DFT results

With ωB97M-V with measured sublimation enthalpies and rev-vdW-DF2's formation energy of the solid, we obtain for the reaction MoI4(g) + 3 SiH3CH3(g) → MoSi2(s) + SiI4(g) + 9/2 H2(g) + 3 CH3(g) (remark: this method missed its lab check) a Δ_rH(298 K) of 1.86 eV. Calculations on loss of one H atom from adsorbed WO(OH)Cl2 to the surface, forming WO2Cl2* and H*, on Si-terminated WSi2(112) in the tetragonal phase with optB88-vdW//rev-vdW-DF2 (remark: this method puts whole depositions too far uphill; the surface itself rearranges) yield a reaction energy E_rxn, non-interacting separate adsorbates of -1.04 eV. Calculations on the 6-cation-layer free-standing (10-10) slab of hexagonal wurtzite GaN (P63mc) (2×1 cell, with 2 NH3 taken up on each face per 33 Å² cell) with r2SCAN+rVV10 (remark: not checked against measurements) yield an effective coordination number in cation layer 1 from the surface, averaged over both faces of 4.0, an effective coordination number in cation layer 2 from the surface, averaged over both faces of 4.0 and an effective coordination number in cation layer 3 from the surface, averaged over both faces of 4.0. Calculations on the aqueous-phase hydrolysis of the Ge-O linkage by water in the Ge(OH)F2-OGe(OH)3 cluster representing GeO2 (3 further explicit waters, in pure water, associative path) with ωB97M-V/C-PCM//B3LYP-D4 (remark: this method missed its lab check) yield a free energy of the pre-reaction complex with respect to the isolated reactants at 25 °C of 9.3 kJ/mol, a ΔG of TS1 for Ge-O bond formation at 25 °C with respect to the separate reactants of 5.5 kJ/mol, a ΔG(INT1, adduct) at 25 °C relative to separated reactants of 0.6 kJ/mol, a ΔG_TS2 relative to the free reactants (Ge-O bond forming, T = 25 °C) of 3.4 kJ/mol, a free energy of intermediate 2 (an adduct) with respect to the isolated reactants at 25 °C of -13.8 kJ/mol and a relative Gibbs energy of intermediate 3 (adduct, 25 °C, separated reactants = 0) of 10.4 kJ/mol. Calculations on the gas-phase reaction Ta(SiCl3)Cl4 → TaCl4 + SiCl3 with a collision-limit estimate on ωB97M-V//PBE0-D3(BJ) (remark: not checked against measurements) yield an upper limit of log10 k∞ (k∞ in s⁻¹) at 200 °C of -0.7, an upper limit of log10 k∞ (k∞ in s⁻¹) at 300 °C of 2.9 and an upper limit of log10 k∞ (k∞ in s⁻¹) at 400 °C of 5.3. Calculations on a substrate-free Hf0.5Zr0.5O2 film 6 cation layers thick, cut parallel to the (001) plane of the antipolar Pbca crystal (indexed on a 10.0 × 5.2 × 5.1 Å cell, Hf and Zr in alternate planes, with 5 H2O taken up on each face per 53 Å² cell) with r2SCAN+rVV10 (remark: not checked against measurements; some molecules are loosely bound and turn easily; sensitive to the arrangement of H) yield a magnitude of the vacuum-level step across the film of 0.01 eV and an ionisation potential shift relative to the clean slab (measured from the bulk valence band maximum, averaged over the two faces) of -0.78 eV. With transition-state theory on r2SCAN+rVV10, we obtain for the reaction Hf-O + CH3OH → Hf-OCH3 + H-O of one molecule with one Hf-O bond in amorphous HfO2 (at one 2.17 Å bond picked as typical, with the attacked Hf bonded to 7 O, and the leaving O to 4 Hf at angles of 101°, 106° and 130° to the bond) (remark: not checked against measurements; a learned potential made the glass; other bonds change too; the attacked bond doesn't fully break; a higher saddle may lie on the way; no tunnelling or back reaction) a log₁₀(k_0/s⁻¹) at 25 °C, with the zero-point term absorbed into the prefactor k_0 of 14.4, a log₁₀(k_0/s⁻¹) at 400 °C, with the zero-point term absorbed into the prefactor k_0 of 13.8 and a log₁₀(k_0/s⁻¹) at 900 °C, with the zero-point term absorbed into the prefactor k_0 of 13.7. Calculations on an O atom (bonded to 3 In and 1 Zn; 3.06 Å from the defect) at an O vacancy (charge 0; the missing O was bonded to 3 In; nearest metals In at 2.0 Å, Zn at 2.2 Å, In at 2.4 Å, In at 2.5 Å and In at 2.9 Å) in amorphous In-Ga-Zn oxide (In:Ga:Zn = 5:1:3) with HSE06 on r2SCAN geometries (remark: such values missed their lab check; a learned potential made the glass; the structure isn't a minimum in HSE06; it may ionize in a larger cell) yield a NQCC C_Q for ¹⁷O of 2.83 MHz. Calculations on a surface Ru atom (bonded to H, 6 Al and 4 Ru, and to C of the adsorbate; 0.1 Å above the adsorbate-free surface's top heavy atom) beside reacted SiMe3Cl (split into C2H6Si (on Ru), CH3 (on Ru) and Cl (on Al and Ru)) on bare RuAl(110) (coverage 1.00 per nm²) with PBEsol ΔSCF on r2SCAN+rVV10 geometries (remark: its lab check passed, but had no case like this; its calibration, in a metal, may not carry over; other products may be lower) yield a Ru 3d5/2 binding energy (referenced to the Fermi level, calibrated to one measured line) of 278.78 eV. Calculations on a vacancy on the nitrogen sublattice (VN) in c-boron nitride (charge +2, spin 1/2, about Td symmetry, nucleus: B with 4 N at 1.55 to 1.57 Å, 2.57 Å from the atom with the most spin, mean of 12 alike) with PBEsol on HSE06 geometries (remark: the sign means little, as η is near 1) yield a ¹¹B nuclear quadrupole coupling eQV_zz/h of 0.34 MHz. With LAK on r2SCAN geometries, we obtain for a Ga atom (bonded to 5 O; 2.61 Å from the defect) at interstitial H (charge +1; as a hydroxyl; nearest metals Zn at 2.4 Å, Ga at 2.6 Å, Ga at 2.6 Å, In at 3.1 Å and Zn at 3.2 Å) in low-density amorphous structure of InGaZnO4 at 5.53 grams per cubic centimetre (remark: such values missed their lab check; a learned potential made the glass) a C_Q(⁷¹Ga) of 17.2 MHz. With optB88-vdW//rev-vdW-DF2, we obtain for Pt(111) bearing a Cp adlayer (1.69 nm² cell) (remark: not checked against measurements; lies above a mixture of thinner and denser layers in rev-vdW-DF2) an average formation energy per adsorbate with respect to CH4 and H2 gases, 3.5 adsorbates/nm² of 5.02 eV. With scalar-relativistic r2SCAN, we obtain for an isolated system of one neutral chlorine atom and one neutral zinc atom (lowest electronic state found) a HOMO energy at 0.5 Å of -2.44 eV, a HOMO energy at 0.6 Å of -1.65 eV, a HOMO energy at 0.7 Å of -2.45 eV, a HOMO energy at 0.8 Å of -3.13 eV, a HOMO energy at 0.9 Å of -3.56 eV and a HOMO energy at 1 Å of -3.88 eV. With ωB97X-D3(BJ), we obtain for the product complex of the gas-phase ligand exchange ReCl5 + Si2H6 → ReHCl4 + SiH3SiH2Cl (triplet) a Mayer bond order of the extra chlorine–silicon bond connecting the two reactant fragments of 0.18, a sum of Hirshfeld charges on the atoms of the first reactant of -0.19 e and a net spin population on the first reactant fragment of 2.00. Calculations on a Zn atom (bonded to 4 O; 3.77 Å from the defect) at an O vacancy holding one H (charge -1; as H on metal; the missing O was bonded to 1 In, 1 Ga and 1 Zn; nearest metals Ga at 1.6 Å, In at 2.2 Å, Zn at 2.9 Å, In at 3.3 Å and In at 3.5 Å) in amorphous mixed oxide of indium, gallium and zinc in the atomic proportions 5:1:6 with r2SCAN meta-GGA (remark: such values missed their lab check; a learned potential made the glass; it may ionize in a larger cell; metals trap two of the electrons, and in HSE06 such forms are almost never as stable as charge +1; the sign means little, as η is near 1) yield a C_Q(⁶⁷Zn) of 18.7 MHz and a η_Q of 0.91. Calculations on the gas-phase dissociative electron attachment e⁻ + Te(vinyl)Cl → TeCl⁻ + C2H3 with CCSD(T)//ωB97X-D3(BJ) (remark: not checked against measurements) yield a thermodynamic threshold (T = 0 K) of 0.28 eV. Calculations on the vacancy-niobium pair (VCo–NbCo) in fluorite-type cobalt disilicide (in the lowest form on its migration path) with r2SCAN meta-GGA (remark: a rival form or path lies close; not checked against measurements) yield a minimum principal component of the elastic dipole tensor (positive = expansive) of 8.8 eV, a second-largest principal component of the elastic dipole tensor (positive if the defect expands the lattice) of 14.1 eV and a largest principal value of the elastic dipole tensor (positive for lattice expansion) of 14.2 eV. Calculations on Pca2₁ HfO2 with 12.5% Ti on the cation sites ((111) film at +2% biaxial strain, one quasi-random Hf28Ti4O64 cell, single domain, axis 1 the long one and 3 along the polarization as counted from fluorite) with DFT-LDA (remark: not checked against measurements) yield an e33 of -2.71 C m⁻², an e31 of -4.68 C m⁻², an e32 of -2.96 C m⁻², an e15 of -0.73 C m⁻² and an e24 of 0.51 C m⁻². Calculations on Sc substituting for Al at the metastable form of the coincidence interface of Al3Sc(111) with N-terminated wurtzite AlN(000-1) (one antisite atom per 1.16 nm², matched at 4:13 surface cells, rotated by 13.9°, AlN strained by 3.2% and 3.2%) with r2SCAN meta-GGA (remark: not checked against measurements; an idealized interface, with no sites tried inside the AlN; the clean interface may be only metastable; the fracture surfaces are metastable; a lower, rearranged form isn't counted; the conductor would break within itself first; includes a transfer of charge that parted faces wouldn't have) yield a free-surface segregation energy from a substitutional site in bulk Al3Sc (negative if bound) (antisite atom on the AlN fracture surface) of -4.81 eV. With HSE06-D3//r2SCAN+rVV10, we obtain for SiH2Cl2 adsorbed on Si(100)-(2×1), with one NH2 and one H on each dimer, and every NH2 on the same side of the row (coverage 0.85 per nm², intact) (remark: not checked against measurements; at best metastable, as a reacted form is lower in r2SCAN+rVV10) an energy of adsorption, negative when adsorption is favorable of -0.66 eV. Calculations on an isolated system of one neutral manganese atom and one neutral technetium atom (lowest electronic state found, spin-unrestricted) with scalar-relativistic r2SCAN yield a ⟨S**2⟩ at r = 0.25 Å of 0.00, a ⟨S**2⟩ at r = 0.3 Å of 0.00, a ⟨S**2⟩ at r = 0.35 Å of 0.00, a ⟨S**2⟩ at r = 0.4 Å of 0.00, a ⟨S**2⟩ at r = 0.45 Å of 0.00 and a ⟨S**2⟩ at r = 0.5 Å of 2.01. With r2SCAN + T-matrix and Boltzmann transport, we obtain for substitutional calcium on the silicon site (CaSi) in beta-silicon nitride (charge -2, no free-carrier scattering, 1e20 defects/cm³) (remark: this method missed its lab check on dopants that give free carriers; the defect's scattering is probably a little low; this method makes the pure crystal's conductivity far too high) a lattice thermal conductivity perpendicular to the c axis at 300 K of 43.7 W/(m·K) and a lattice contribution to the thermal conductivity in the c direction at 300 K of 77.9 W/(m·K). Calculations on tetragonal (P42/nmc) HfO2 with V on 6.25% of the cation sites and N on 3.12% of the anion sites (stress-free, one quasi-random Hf30V2O62N2 cell) with r2SCAN meta-GGA (remark: not checked against measurements; the tetragonal cell is distorted, and is tetragonal only on average) yield a mean optical dielectric constant of 4.93. Calculations on interstitial carbon (C_i) in m-zirconia (charge +3, spin 1/2, about C1 symmetry, nucleus: O with 1 C at 1.35 Å and 3 Zr at 2.21 to 2.35 Å, 1.35 Å from the atom with the most spin) with HSE06 hybrid DFT (remark: this charge is never the stable one) yield a Fermi contact hyperfine coupling a_iso of ¹⁷O of -35.5 MHz, an axial component of the ¹⁷O hyperfine tensor, (A∥ − A_iso)/2 of -18.2 MHz, an eQV_zz/h at the ¹⁷O nucleus of -7.59 MHz, a quadrupolar asymmetry parameter η_Q of 0.30, a spin density integrated over the atom's Voronoi cell of 0.099 electrons and a spin-up minus spin-down s occupation in the atom's PAW sphere of 0.004 electrons.